First-principles data

| Compound | Symmetry | Case | Functional | Remark | Result |
|---|---|---|---|---|---|
| AlGaIn₄N₆ | #143 | - | GFN1-xTB (tight binding) | - | volume 15.6 Å3/atom |
| Au₂CoSc₃ | #123 | - | GGA-PBEsol | - | average DOS within approximately ±0.2 eV of the Fermi level 0.730 states/eV per atom; DOS spin polarization near E_F 6.32 %; maximum local spin moment 0.674 μB; MCA energy density (+ easy axis, − easy plane) 0.010 MJ/m³; m_L (most magnetic element) 0.044 μB |
| AgAuGa₂S₄ | #17 | - | HSE | - | theoretical band-gap energy 1.55 eV |
| Mn₂Se₄Si | #121 | - | r²SCAN | doubtful: it relaxed to a cell whose proportions differ from the given one's by over 8% | theoretical minimum direct energy gap 2.538 eV |
| Cu₃Fe₂Ge | #194 | - | GGA-PBEsol | - | formation energy per atom 0.15 eV atom⁻¹ |
| VO | P-62m | - | DFT-LDA | - | average DOS within approximately ±0.2 eV of the Fermi level 1.216 states/eV per atom; maximum local spin moment 0.000 μB |
| Fe4Pt3Ni | Pmmm | - | GAM | - | total magnetic moment per atom 1.80 μB/atom |
| Cu₂NiTi | #11 | -1% isotropic strain within the (001) plane | r²SCAN | - | volume 12.2 Å3/atom |
| Lu2Ge2Te7 | C2/m | - | r²SCAN | - | average DOS within approximately ±0.4 eV of the Fermi level 0.417 states/eV per atom |
| AsK₄MgP | #160 | - | SCAN | - | theoretical minimum direct energy gap 0.885 eV |
| RuAuP | F-43m | - | GGA-PBEsol | - | frequency of the lowest Γ-point optical mode (negative values denote imaginary frequencies) 182.5 cm⁻¹ |
| Mo3Ge | Pm-3m | - | r²SCAN | - | average DOS within approximately ±0.2 eV of the Fermi level 0.780 states/eV per atom; mean Fermi velocity ⟨v_F⟩ 4.483 10⁵ m/s |
| ordered ZrSe₁.₂Te₀.₈ | #164 | +0.5% isotropic strain within the (0001) plane | DFT-LDA | - | average DOS within approximately ±0.4 eV of the Fermi level 0.286 states/eV per atom |
| O₆PdPtSe₂ | #2 | -2% axial strain in the [001] direction | rev-vdW-DF2 | - | CBM effective mass 1.48 m_0 |
| Fe₂NbP₂Zr | #31 | under +1.5% shear between [001] and [010] | r²SCAN | doubtful: the average over energy may be far from the value at the Fermi level itself, and can even change the other way | average DOS within approximately ±0.4 eV of the Fermi level 0.585 states/eV per atom |
| In2H2FBr3 | P3m1 | - | DFT-LDA | doubtful | CBM effective mass 0.51 m_0 |